Computed values

H-terminated Si(100)-(2×1) (one H per dimer atom), Si atom (bonded to 3 H) of intact adsorbed SiH2, adsorbate coverage of 0.85 per nm²; PBEsol ΔSCF on r2SCAN+rVV10 geometries (remark: its lab check passed, but had no case like this; at best metastable, as a reacted form is lower); silicon 2p3/2 ionisation energy referred to the adsorbate-free surface's vacuum level after calibration against a single measured line: 104.27 eV; Si 2p3/2 binding energy shift relative to the substrate peak: 0.28 eV
α-cristobalite SiO<sub>2</sub> (101) with silanol number α<sub>OH</sub> = 4.9 nm⁻² (single silanols), Si atom (in C3H9Si; bonded to 3 C, and to O of the surface) of the adsorbed product of the step O-H* + SiMe3Cl → O-SiMe3* + HCl, adsorbate coverage of 0.61 per nm²; PBEsol ΔSCF on r2SCAN+rVV10 geometries (remark: its lab check passed, but had no case like this; the product may have lower forms); silicon 2p3/2 ionisation energy referred to the adsorbate-free surface's vacuum level after calibration against a single measured line: 106.36 eV; Si 2p3/2 binding energy shift relative to the substrate peak: -2.04 eV